{"formula": "TaWSe2Te2", "sg": "P3m1", "case": "(0001) biaxial strain, ε = -0.5%", "xc": "v2-sregTM", "calculated bandgap [eV]": 0.00}